First-principles data

Pb2SeTe, sheet, on the lattice of Sn2SeTe | GGA-PBEsol | nearest-neighbor distance averaged over all atoms: 2.912 Å | vertical distance between the top and bottom atoms: 3.186 Å | mean radius of the first coordination shell around the lead site: 3.010 Å
TiSe (Pnma), -3.6% biaxial strain in the (001) plane, other dimensions held | r²SCAN | nearest-neighbor distance averaged over all atoms: 2.490 Å | smallest first-neighbour distance of titanium: 2.490 Å | largest Ti–ligand distance in the first coordination shell: 2.921 Å
Cu5Al6 (Immm, no. 71), fixed Pt5Al6 cell | r²SCAN | nearest-neighbor distance averaged over all atoms: 2.606 Å | mean radius of the first coordination shell around the copper site: 2.778 Å
Pb5CdSeTe5 (P3m1, no. 156), fixed Pb5ZnSeTe5 cell | HSE | nearest-neighbor distance averaged over all atoms: 3.100 Å | avg. NN distance at the Cd site (6 neighbors): 3.029 Å
CuPtNiGa (P4/nmm, no. 129), fixed PtAuNiGa cell | GGA-PBEsol | nearest-neighbor distance averaged over all atoms: 2.664 Å | avg. NN distance at the Cu site (12 neighbors): 2.696 Å
AgCuCd4 (C2/m, no. 12), fixed AgCuZn4 cell | r²SCAN | nearest-neighbor distance averaged over all atoms: 2.599 Å | avg. NN distance at the Cd site (12 neighbors): 2.725 Å
AuGa (P21/m), on the lattice of AuAl | r²SCAN | nearest-neighbor distance averaged over all atoms: 2.597 Å | mean radius of the first coordination shell around the gallium site: 2.701 Å
Sc4Co3 (R-3m), on the lattice of Sc4Ir3 | r²SCAN | nearest-neighbor distance averaged over all atoms: 2.683 Å | avg. NN distance at the Co site (8 neighbors): 2.761 Å
RbMnC3N3 (Fm-3m, no. 225), fixed CsMnC3N3 cell | GGA-PBEsol | nearest-neighbor distance averaged over all atoms: 1.573 Å | avg. NN distance at the Rb site (24 neighbors): 3.572 Å
LaMoN3 (Ama2, no. 40), fixed YMoN3 cell | r²SCAN | nearest-neighbor distance averaged over all atoms: 1.942 Å | avg. NN distance at the La site (6 neighbors): 2.429 Å
GeSe2 (I-42d), +2.4% biaxial strain in the (001) plane, other dimensions held | HSE | nearest-neighbor distance averaged over all atoms: 2.376 Å | smallest first-neighbour distance of germanium: 2.376 Å | largest Ge–ligand distance in the first coordination shell: 2.376 Å
beta-SrGeP2O8, under biaxial strain of +2.4% in the (001) plane, other dimensions fixed | r²SCAN | nearest-neighbor distance averaged over all atoms: 1.653 Å | smallest first-neighbour distance of phosphorus: 1.506 Å | largest P–ligand distance in the first coordination shell: 1.568 Å